DFT results

O-covered tetragonal WSi₂(112) surface with Si termination (atomic O adlayer), slab area 1.24 × 10⁻¹⁴ cm² per cell
functional: r2SCAN+rVV10//rev-vdW-DF2
remark: not checked against measurements; the surface itself rearranges; lies above a mixture of thinner and denser layers in rev-vdW-DF2
ΔEf per adsorbate at 7.2 nm^-2 vs. O₂(g), mean: -3.64 eV
ΔEf per adsorbate at 9.6 nm^-2 vs. O₂(g), mean: -3.82 eV